DFT results

* trigonal Co2Cu (No. 164): DFT (PBE) (remark: doubtful: it includes the strain energy of another functional's geometry) formation energy from the elements 0.09 eV atom⁻¹
* tetragonal TaFeSb (No. 119), neutral tantalum vacancy, under -0.5% of biaxial strain in the (001) plane (on the ordered crystal's own axes), 24-atom cell: DFT (PBEsol) average outward relaxation of the first-neighbor shell around the defect 0.025 angstrom, maximum host-atom displacement Δr_max 0.026 angstrom
* rhombohedral PbBrI (No. 160), 2D sheet, 3 layers: DFT-LDA (remark: doubtful) ionization potential 5.90 eV
* monoclinic YLuTa2O8 (No. 5), niobium substitutional on tantalum (site 1 of 2), 1 in 4: SCAN computed largest spacing between adjacent energy levels near the Fermi level 4.153 eV, computed energy of the lowest unoccupied state relative to the highest occupied state 4.153 eV
* orthorhombic PtPdNi2 (No. 47), (110)-oriented surface, 6.5 Å film: r2SCAN meta-GGA computed VBM–CBM gap 0.00 eV
* zinc-blende MgSe (No. 216), (110)-oriented surface, 8.4 Å film: vdW-DF ionization potential 6.08 eV
* Zn2AsBr, selenium substitutional on arsenic in a sheet, 1 in 9: DFT (PBE) lattice parameter a 4.169 angstrom, distance between the outermost atomic planes 3.723 angstrom, average bond length at the dopant site (4 nearest neighbors) 2.490 angstrom, per-atom area change ΔA/A0 0.412 %
* rhombohedral ordered MgIn0.5Ga1.5O4 (No. 166), neutral oxygen self-interstitial, 28-atom cell, from the pure elements: DFT (PBEsol) E_form 1.78 eV
* orthorhombic Sn2AsBr (No. 31), 2D sheet, 2 layers: HSE06@PBE computed Eg (direct) 1.242 eV
* K2La2SiC3O12 (Pm): DFT (PBEsol) (remark: doubtful) mh* (harmonic average over directions) 2.442 m0
* rhombohedral GaAlO3 (No. 148), neutral gallium vacancy, 40-atom cell: DFT (PBEsol) net spin magnetisation per cell 3 Bohr magnetons, largest atomic spin magnetic moment 0.385 Bohr magnetons
* triclinic In2PO5 (No. 2), nitrogen substitutional on oxygen (site 1 of 5), 1 in 20: r2SCAN meta-GGA net spin magnetisation per cell 1 Bohr magnetons, largest atomic spin magnetic moment 0.211 Bohr magnetons